First-principles data

[DD-PBE0 on HSE06 geometries] MgO in Fm-3m, cubic, N on the O site (N_O), charge +2, spin 1/2, about C2v symmetry, nucleus: O with 1 N at 1.46 Å and 4 Mg at 1.98 to 2.29 Å, 1.46 Å from the atom with the most spin (remark: this charge is never the stable one): isotropic hyperfine interaction with the oxygen-17 nucleus = -15.7 MHz, ¹⁷O anisotropic HFCC A_aniso (A∥ = A_iso + 2A_aniso) = -23.6 MHz, ¹⁷O quadrupole coupling constant = -13.8 MHz, integrated spin magnetization in the atom's Voronoi volume = 0.117 electrons
[HSE06 hybrid DFT] baddeleyite-type HfO2, P on the Hf site (P_Hf), charge 0, spin 1/2, about C1 symmetry, nucleus: O with 3 Hf at 2.06 to 2.16 Å, 2.76 Å from the atom with the most spin (remark: this charge is never the stable one): isotropic hyperfine interaction with the oxygen-17 nucleus = -15.1 MHz, ¹⁷O anisotropic HFCC A_aniso (A∥ = A_iso + 2A_aniso) = -4.13 MHz, ¹⁷O quadrupole coupling constant = -0.89 MHz, asymmetry parameter of the electric-field-gradient (EFG) tensor = 0.30, integrated spin magnetization in the atom's Voronoi volume = 0.030 electrons, s-projected spin magnetization within the atom's PAW sphere = 0.002 electrons
[PBEsol on HSE06 geometries] low quartz (SiO2), interstitial Ag atom (Ag_i), charge 0, spin 1/2, about C2 symmetry, nucleus: O with 2 Si at 1.62 Å, 4.57 Å from the atom with the most spin, mean of 2 alike (remark: this charge is never the stable one): isotropic hyperfine interaction with the oxygen-17 nucleus = -6.36 MHz, ¹⁷O anisotropic HFCC A_aniso (A∥ = A_iso + 2A_aniso) = -1.12 MHz, ¹⁷O quadrupole coupling constant = -4.53 MHz, integrated spin magnetization in the atom's Voronoi volume = 0.007 electrons
[HSE06 hybrid DFT] α-Al2O3 in R-3c, rhombohedral, vacancy on the Al sublattice (V_Al), charge -1, spin 1, about C1 symmetry, nucleus: O with 3 Al at 1.76 to 1.86 Å, 2.82 Å from the atom with the most spin: isotropic hyperfine interaction with the oxygen-17 nucleus = -1.42 MHz, ¹⁷O anisotropic HFCC A_aniso (A∥ = A_iso + 2A_aniso) = -1.97 MHz, ¹⁷O quadrupole coupling constant = 2.82 MHz, asymmetry parameter of the electric-field-gradient (EFG) tensor = 0.64, integrated spin magnetization in the atom's Voronoi volume = 0.021 electrons, s-projected spin magnetization within the atom's PAW sphere = 0.001 electrons